Simulation summary

NbSe2 (C2/m) | r2SCAN+D3(BJ) | density: 6.366 g/cm³ | mean distance to the nearest neighbour: 2.598 Å | lattice constant a: 6.032 Å | lattice constant b: 3.481 Å | lattice constant c: 6.231 Å | β of the conventional cell: 90.12 ° [measured: NbSe2 (P63/mmc): density = 6480 kg/m³]
TaSb4 (C2/c) | PBEsol | density: 8.085 g/cm³ | mean distance to the nearest neighbour: 2.735 Å | lattice constant a: 6.451 Å | lattice constant b: 13.21 Å | lattice constant c: 6.825 Å | β of the conventional cell: 109.3 °
SnHf2SiO8 (C2/m) | r²SCAN | density: 7.828 g/cm³ | mean distance to the nearest neighbour: 1.905 Å | lattice constant a: 9.224 Å | lattice constant b: 6.165 Å | lattice constant c: 4.713 Å | β of the conventional cell: 90.26 °
Ag2Bi2S3Se (C2) | r²SCAN | density: 7.115 g/cm³ | mean distance to the nearest neighbour: 2.682 Å | lattice constant a: 13.50 Å | lattice constant b: 4.151 Å | lattice constant c: 6.883 Å | β of the conventional cell: 101.7 °
rock-salt InAs (Fm-3m), -4.5% uniaxial strain along [110] | r²SCAN | density: 6.982 g/cm³ | mean distance to the nearest neighbour: 2.820 Å | shortest distance from As to its first shell of neighbours: 2.820 Å | longest distance from As to its first shell of neighbours: 2.846 Å | mean transverse strain: 1.484 % [measured: unstrained InAs (cubic, F-43m): density = 5.67 g/cm³ (298 K)]
Nb2O5 (Fdd2) | PBEsol (remark: doubtful) | density: 2.615 g/cm³ | lattice constant a: 11.37 Å | lattice constant c: 5.456 Å [measured: Nb2O5 (phase not stated): density = 4.46 g/cm³]
Mo3Te2SSe3 (Cm) | r2SCAN+rVV10 | density: 6.824 g/cm³ | mean distance to the nearest neighbour: 2.525 Å | lattice constant a: 13.61 Å | lattice constant b: 3.363 Å | lattice constant c: 10.46 Å | β of the conventional cell: 124.4 °
AgAl3 (Pmmm) | r²SCAN | density: 4.799 g/cm³ | mean distance to the nearest neighbour: 2.812 Å | lattice constant a: 2.812 Å | lattice constant b: 4.029 Å | mean distance from the Ag site to its 12 nearest neighbours: 2.860 Å
AlIn3Sn2S2 (C2) | HSE06 | density: 4.747 g/cm³ | mean distance to the nearest neighbour: 2.557 Å | lattice constant a: 13.83 Å | lattice constant b: 6.274 Å | lattice constant c: 5.949 Å | β of the conventional cell: 114.3 °
ScYN2 (Pmmn) | r²SCAN | density: 5.153 g/cm³ | mean distance to the nearest neighbour: 2.300 Å | lattice constant a: 3.313 Å | lattice constant b: 4.732 Å | lattice constant c: 6.655 Å | mean distance from the Y site to its 6 nearest neighbours: 2.396 Å
Zn7S4TeSe2 (Cm) | HSE06 | density: 4.696 g/cm³ | mean distance to the nearest neighbour: 2.391 Å | lattice constant a: 28.32 Å | lattice constant b: 3.967 Å | lattice constant c: 5.595 Å | β of the conventional cell: 101.4 °
K2NiF4-type Rb2ZnF4 (I4/mmm) | r²SCAN | density: 4.443 g/cm³ | mean distance to the nearest neighbour: 2.260 Å | lattice constant a: 4.132 Å | lattice constant c: 13.67 Å | mean distance from the Zn site to its 6 nearest neighbours: 2.047 Å [measured: a = 4.104, c = 13.28 Å (K2NiF4 type)]